Computed values

At the HSE06 level, Tl2ZnSiTe4 in I-42m, no. 121 shows a computed E_g of 1.0 eV.
According to HSE06, Ba3OTe2 in P-3m1, no. 164 has a computed E_g of 2.0 eV.
According to PBEsol, PbHg4S4Se in R3m (remark: doubtful: the gap is so narrow that the bands may be crossed or inverted) has a computed E_g of 0.0 eV.
At the PBEsol level, ZrVInC in P-3m1 shows a computed E_g of 0.0 eV.
According to HSE12, CuCrSe2 in R3m, no. 160 (at 15 GPa) (remark: doubtful) has a computed E_g of 0.8 eV.
At the r²SCAN level, Y2Ir3Cu in R-3m, no. 166 shows a computed E_g of 0.0 eV.
According to HSE06, Cs2Li4Br5Cl in I-42m, no. 121 (at 1 GPa) has a computed E_g of 6.0 eV.
At the PBEsol level, Mg3NF3 in Pm-3m, no. 221 shows a computed E_g of 3.7 eV.
At the HSEsol level, Na2CuTaS4 in I-42m, no. 121 shows a computed E_g of 2.1 eV.
At the MS-PBEl level, TaMoVCrC2 in P4mm, no. 99 (ε_[110] = -2%, uniaxial) shows a computed E_g of 0.0 eV.
According to HISS+SOC, ordered Ga0.4Al0.6As in Cm, no. 8 (at 2 GPa) has a computed E_g of 2.2 eV.
According to HSE06+D3, Y2H2SeS3 in Pm, no. 6 has a computed E_g of 3.0 eV.
At the HISS level, ZnIn2 in Cmmm, no. 65 shows a computed E_g of 0.0 eV.
At the r²SCAN level, ZrMo3C4 in I4/mmm, no. 139 (in the unit cell of ZrTa3C4) shows a computed E_g of 0.0 eV.
According to HSE06+D3(BJ), GeS in P21/m, no. 11 (remark: doubtful) has a computed E_g of 0.5 eV. As measured, GeS (phase not stated) has a band gap of 1.65 eV (direct).
At the HSE06 level, Sr3Al2As4 in C2/c, no. 15 (-0.75% (100) biaxial strain) shows a computed E_g of 1.8 eV.